Compound	Symmetry	Case	Theory	Remark	Result
Hf2Si2O5N2 (amorphous)	-	reaction Si-O + HBr → Si-Br + H-O of one molecule with one Si-O bond, at one 1.61 Å bond picked for a low transition state, with the attacked Si bonded to 3 O and 1 N, and the leaving O to 2 Si at an angle of 176° to the bond, before the molecule comes	r2SCAN+rVV10	a learned potential made the glass	Bader charge of the attacked Si 3.22 e; Bader charge of the leaving O -1.64 e
low-cristobalite SiO2(101) (single-silanol coverage: 4.9 nm⁻²)	-	band of the O-H stretch of OH bonded to Si (one mode per cell) at the reacting site before the step Ta-O-H* + HfCl4 → Ta-O-HfCl3* + HCl (earlier: TaCl5 binds at O-H and loses Cl as HCl, then H2O replaces the grafted group's Cl with OH, releasing HCl (four times)), lateral cell size 1.6 nm²	r2SCAN+rVV10	such values missed their lab check in r2SCAN+rVV10	harmonic wavenumber 3775 cm-1; anharmonic wavenumber (Morse estimate) 3586 cm-1; harmonic wavenumber with D in place of H 2749 cm-1
zinc-blende GaP	F-43m	interstitial As	DFT (r2SCAN)	the spin is unsure; a lower state may be missing; the guest may have taken a host atom's site	local moment on the As atom (charge 0, in its PAW sphere) 0.02 μB
Ge vacancy defect near the (001) Ge/GeO2 interface	-	depth 7.9 Å in Ge (interface 1), site coordinated by 4 Ge	HISS	one site in one model; not converged with the cell's size; the same calculation in HSE06 missed its lab check	effective correlation energy U (charge 0) 0.34 eV; effective correlation energy U (charge -1) 0.25 eV; effective correlation energy U (charge -2) 0.39 eV
orthorhombic (Pca2_1) Hf0.5Zr0.5O2(001) ferroelectric capacitor with W(110) electrodes at zero bias	-	film of 8 cation layers, cation-ordered alloy, lattice-matched bcc W, sharp interfaces and one domain, cubic fluorite as the P = 0 reference, first metal plane of the top electrode made of Ti, P up, toward the top interface	LDA on r2SCAN+rVV10 geometries	not checked against measurements; a band edge is near the Fermi level in r2SCAN+rVV10, so carriers may spill into the film; electrons in the film probably pin an interface's barrier	shift of the top interface's electron barrier from the unmodified interface's -1.45 eV
bond cleavage in Ta(CH3)3(NH2)Cl2* yielding Ta(CH3)3(NH)Cl2* + H* on ε-TaN(10-11) terminated by N atoms	-	-	harmonic transition-state theory on RPBE//rev-vdW-DF2	a bond is so stretched that an adsorbate may be little more than its pieces; a pose with a barely broken bond is lower	log10 of the forward rate constant in s⁻¹ (200 °C) -7.1; log10 of the forward rate constant in s⁻¹ (300 °C) -3.5; log10 of the forward rate constant in s⁻¹ (400 °C) -0.9
surface reaction SiCH3* + H* → CH4* + Si* on the Si-terminated Mo5Si3(110) surface	-	-	optB88-vdW//rev-vdW-DF2	not checked against measurements	reaction energy (each species adsorbed separately) 0.84 eV
Mo2C	Pbcn	Na diffusion by exchange with a vacancy, Mo-site substitution plus Mo vacancy, a < c < b cell convention	PBEsol on r2SCAN geometries	not checked against measurements	solute-vacancy binding energy (positive if they attract) 0.82 eV
Si-rich a-SiN:H with 13 at.% H (Si52N56H16 model)	-	reaction Si-H + H2 → Si-H + H2 of one molecule with one Si-H bond, one 1.46 Å bond chosen as representative, whose attacked Si has 1 H, 2 N and 1 Si neighbours and whose leaving H has 1 Si	transition-state theory on r2SCAN+rVV10	not checked against measurements; the glass is a bond-switching model; other bonds change too; no tunnelling or back reaction	log10 of the prefactor in s⁻¹ (including the zero-point term, 25 °C) 12.2; log10 of the rate constant in s⁻¹ (once the molecule is beside the bond, 400 °C) -7.7; log10 of the rate per bond in s⁻¹ (in equilibrium with the gas at 1 bar, 400 °C) -13.8; log10 of the prefactor in s⁻¹ (including the zero-point term, 400 °C) 11.8; log10 of the rate constant in s⁻¹ (once the molecule is beside the bond, 900 °C) 0.4; log10 of the rate per bond in s⁻¹ (in equilibrium with the gas at 1 bar, 900 °C) -5.1
Ta(NMe2)5 adsorbed on hydroxylated bixbyite In2O3(111), with 3.4 bridging OH per nm²	-	coverage 0.56 per nm², intact	r2SCAN+rVV10	the gap nearly closes, so it's sensitive to the cell and method; a bond of the surface opens	net Bader charge on the adsorbate 0.12 e; vacuum level shift on adsorption 0.25 eV
an O vacancy near the interface of amorphous ZrO2 on amorphous Al2O3	-	0.9 Å into the amorphous Al2O3 from interface 1, total charge +2, reaction: H in the O vacancy + H on a nearby anion → the vacancy + H2	r2SCAN + transition-state theory with a kT/h prefactor	one path at one site in one model; the products have a lower arrangement; not checked against measurements	log10 of the zero-point-corrected reverse rate per second (at 125 °C) 5.2; log10 of the zero-point-corrected reverse rate per second (at 400 °C) 8.6
amorphous oxide with a metal composition of In:Ga:Zn = 2:1:3	-	O vacancy with one H 3.0 Å away (charge 0; as H on metal; the missing O was bonded to 2 In and 2 Zn; the metals nearest to the vacant site are In at 1.8 Å, Zn at 2.1 Å, Zn at 2.1 Å, Zn at 2.5 Å and Zn at 3.4 Å)	hybrid DFT (HSE06)	not checked against measurements; a learned potential made the glass; the structure isn't a minimum in HSE06; a separate and much higher structure than the next lower charge's	energy relative to the mean of the two neighbouring charge states (positive if this form is never stable) 2.77 eV
Ce-doped polar orthorhombic Hf0.5Zr0.5O2 (Pca2₁) with Ce on 12.5% of cation sites	-	ε = 0% (biaxial), (111) film, Hf14Zr14Ce4O64 SQS supercell, uniform P reversal, spacer and polar layers trading places	DFT (r2SCAN)	not checked against measurements	switching barrier 41.0 meV per formula unit; energy of the reversed state relative to the start, with the dopants left in place 5.0 meV per formula unit; spontaneous polarization (half the charge switched along c) 46.0 μC/cm²
oxygen interstitial close to the amorphous SiO2/amorphous InGaZnO4 interface	-	1.8 Å into the amorphous InGaZnO4 from interface 1, bonded to 1 In + 1 Si + 1 Zn at charge +2, bonded to 1 In + 1 Si + 1 Zn at charge -2	DFT (r2SCAN)	one site in one model; the defect moves or rebonds away from this site; not converged with the cell's size; the same calculation in HSE06 missed its lab check	transition level above valence band of amorphous InGaZnO4 (+1/0) 0.56 eV
β-Si3N4(0001) covered with NH2 (6.0 nm⁻²) and NH (6.0 nm⁻²)	-	band of the rock of NH2 bonded to Si (mixed with the motion of the slab's own bonds; 7 modes per cell) at the reacting site before the step N-H* + HfI4 → N-HfI3* + HI, lateral cell size 1.5 nm²	rev-vdW-DF2	such values missed their lab check in r2SCAN+rVV10	harmonic wavenumber (intensity-weighted mean) 864 cm-1
O-deficient, Ag-doped monoclinic Hf0.5Zr0.5O2 (P21/c), 6.25% of cation sites holding Ag and 4.69% of O sites empty for charge neutrality	-	σ = 0, single SQS configuration, Hf15Zr15Ag2O61	r2SCAN+rVV10	-	mean Bader charge of Ag 0.63 e; mean Bader charge of Hf 2.71 e; mean Bader charge of Zr 2.67 e; mean Bader charge of O -1.34 e
amorphous InGaZnO4 (cooled at 270 K/ps)	-	O atom (bonded to 1 In, 1 Ga and 2 Zn; 2.60 Å from the defect) at an O vacancy holding one H (charge -1; as H on metal; the missing O was bonded to 1 In, 1 Ga and 2 Zn; nearest metals Ga at 1.7 Å, Zn at 1.9 Å, In at 2.1 Å, Zn at 2.2 Å and Zn at 3.4 Å)	HSE06 on r2SCAN geometries	such values missed their lab check; a learned potential made the glass; metals trap two of the electrons, and in HSE06 such forms are almost never as stable as charge +1	quadrupole coupling C_Q of ¹⁷O 2.51 MHz
monoclinic ZrO2	P21/c	Fe on Zr's site, net spin 4 μB at charge 0 and 5 μB at charge -1	hybrid DFT (HSE06)	the spin is unsure; from an extrapolated curve; such values missed their lab check	relaxation energy (charge 0, from the geometry of charge -1) 0.94 eV; Huang Rhys factor (charge 0, from the geometry of charge -1) 23
CH3CH(CH3)NH2* dissociating to CH3CH(CH3)NH* + H* on Al/Cu-terminated θ-CuAl2(101)	-	-	harmonic transition-state theory on RPBE//rev-vdW-DF2	-	log10 of the forward rate constant in s⁻¹ (200 °C) 2.8; log10 of the forward rate constant in s⁻¹ (300 °C) 4.6; log10 of the forward rate constant in s⁻¹ (400 °C) 5.9; log10 of the backward rate constant in s⁻¹ (300 °C, per site at unit coverages) 2.6; log10 of the reaction probability per collision from the gas (300 °C) -8.5
m-HfO2	-	Al_Hf–Li_i complex, charge +1, spin 1/2, about C1 symmetry, nucleus: Hf with 7 O at 2.06 to 2.21 Å, 3.19 Å from the atom with the most spin	hybrid DFT (HSE06)	-	net spin on the atom (in its Voronoi cell) -0.005 electrons; net d spin on the atom (in its PAW sphere) -0.004 electrons
TiSi2	Cmcm	Ge_Si center, energetically preferred site among the inequivalent ones	optB86b-vdW on r2SCAN geometries	not checked against measurements	solution energy (against bulk Ge and bulk Si) 0.26 eV
Ge(100)-(2×1):H,SH (one of each per dimer, SH at the same end of every dimer in a row)	-	band of the Mo-O stretch of O bonded to Mo (the lower in wavenumber of 2 such; one mode per cell) at the reacting site after the step S-H* + MoO2Cl2 → S-MoO2Cl* + HCl, lateral cell size 1.3 nm²	DFT (PBEsol)	not checked against measurements; the product may have lower forms; rough, from few k-points	infrared intensity (per cell, summed over both in-plane directions) 180 km/mol
single F atom inserted into amorphous W36Si14N50	-	in one cell, at the highest saddle of the easiest endless path, with nearby atoms Si 1.76, W 2.05, N 2.25 Å away, without zero-point energy	DFT (r2SCAN)	not checked against measurements; for H in metallic glasses such barriers are mostly above the measured ones; a learned potential made the glass	activation energy of permeation (per atom, from F2 gas) -0.33 eV
amorphous oxide with a metal composition of In:Ga:Zn = 2:3:1	-	In atom (bonded to 5 O; to 4 O without the defect; 2.74 Å from the defect) at an O vacancy (charge +2; the missing O was bonded to 3 In; nearest metals In at 2.2 Å, In at 2.4 Å, In at 2.7 Å, Ga at 2.8 Å and Zn at 3.3 Å)	DFT (r2SCAN)	such values missed their lab check, which had only other elements; a learned potential made the glass	quadrupole coupling C_Q of ¹¹⁵In -263 MHz; field-gradient asymmetry η 0.70
hexagonal GaN	-	Li_Ga–Sc_Ga complex, total spin moment of 2 μB in the 0 charge state and 1 μB in the -1 charge state	HISS	the spin is unsure; such barriers missed their lab check, and real ones can be far lower	Marcus capture barrier (electron capture at charge 0) 1.52 eV; Marcus capture barrier (hole capture at charge -1) 0.01 eV
CH3CH2OH* → CH2CH2OH* + H* on Ru(0001) precovered with 2.9 PF3/nm²	-	simulation cell of 1.02 nm² in the surface plane	rev-vdW-DF2	-	C-H distance in the transition state (breaking bond) 1.53 Å; magnitude of the transition state's imaginary frequency (rigid slab) 960 cm-1; net Bader charge on the adsorbate in the transition state -0.04 e; zero-point correction to the forward barrier -0.15 eV
Ir(111), with a quarter layer of O in fcc hollows (2×2)	-	band of the C-C stretch of CH bonded to two C and Ru (mixed with the bend of CH bonded to two C and Ru; the 4th highest in wavenumber of 4 such; one mode per cell) at the reacting site after the step Ru(EtCp)2 → C14H17Ru* + H* (Ru(EtCp)2 dissociates at a C-H bond of an ethyl's CH3), 1.0 nm² cell	rev-vdW-DF2	not checked against measurements; the product may have lower forms	infrared intensity (per cell, field normal to the surface) 0.6 km/mol
amorphous Ga2O3	-	O atom (bonded to 2 Ga; 3.88 Å from the defect) at interstitial H (charge -1; as H on metal; nearest metals Ga at 1.5 Å, Ga at 2.6 Å, Ga at 3.4 Å, Ga at 3.4 Å and Ga at 3.5 Å)	DFT (r2SCAN)	not checked against measurements; a learned potential made the glass; usually not the lowest form at this charge; without the cell's charged background, about 0.2 eV higher per unit of positive charge; with the core hole its sign may differ	initial-state O 1s binding-energy shift (relative to its element's mean in the defect-free film) -1.07 eV; initial-state O 1s binding-energy shift (relative to the same atom without the defect) 0.01 eV
Mo(EtBz)2/N2H4 thermal ALD process for Mo on Mo(321)	-	doses: 10 Pa for 2 s then 100 Pa for 10 s, with 5 s purges, PhEt: ethylbenzene	a mean-field microkinetic model on rev-vdW-DF2 (worse than guessing on published processes)	this model missed its lab check; every site acts as a step edge in the model; the precursor already loosens a ligand as it lands; the model has no sink for the precursor's carbon, so any that stays limits growth; saturation is unsure, as dense layers rebuild the surface; no growth of Mo, with solid MoN favoured; that may be false, as this functional puts deposition too far uphill; the lack of growth may be false, as a ligand can't leave in the model	net Mo growth per cycle (100 °C) 0.00 atoms/nm²
α-Al2O3	R-3c	Pt on Al's site, net spin 0 μB at charge +1 and 1 μB at charge 0	HISS + one-dimensional multiphonon theory with HSE06 coupling	from an extrapolated curve; other routes probably dominate; such values missed their lab check badly, and real capture can be far faster	direct multiphonon capture cross-section at 300 K (electron capture at charge +1) 2.2e-22 cm²
bare MgO(100) surface	-	ordered monolayer of the carboxylic acid C13H26O2 (R-COOH → RCOO* + H*, R = dodecyl, H* on a surface anion), coverage 3.79 molecules nm⁻², 1 per surface cell	optB88-vdW on rev-vdW-DF2 geometries	not checked against measurements	reaction energy per molecule (from the uncoated surface and the gas, negative if favourable) -2.84 eV
sublimation 1/2 In2(C8H15N2)2(Et)4(s) → InC12H25N2(g) (C8H15N2 has SMILES CCC(C)N=C1CCC[N-]1)	-	molecular crystal, P21/c symmetry, primitive-cell Z = 2, hypothetical structure with the Al analogue as template	r2SCAN+rVV10//rev-vdW-DF2	the same calculation in rev-vdW-DF2 missed its lab check on differences between like compounds; the real compound may be bridged, and far less volatile	static sublimation energy (no vibrations) 126.9 kJ/mol; sublimation enthalpy at 298 K (estimated as the static energy minus 2RT) 121.9 kJ/mol